Simulation summary

With DD-r2SCANH, we obtain for magnesium orthosilicate in No. 36 a DD-r2SCANH minimum direct gap minus fundamental gap of 0.00 eV. With DD-r2SCANH with spin-orbit coupling, we obtain for InSbS4 in P2/m a DD-r2SCANH minimum direct gap minus fundamental gap of 0.38 eV.